Simulation summary

InGaZnO4 in the amorphous state, O atom (bonded to 1 In and 3 Zn; 3.36 Å from the defect) at an O vacancy (charge +2; the missing O was bonded to 2 In and 2 Zn; nearest metals Zn at 2.2 Å, In at 2.4 Å, In at 2.4 Å, Ga at 3.0 Å and Zn at 3.5 Å)
functional: HSE06 on r²SCAN geometries
remark: such values missed their lab check; a learned potential made the glass; includes a lasting rearrangement of the glass
C_Q (e²qQ/h) of ¹⁷O: 4.47 MHz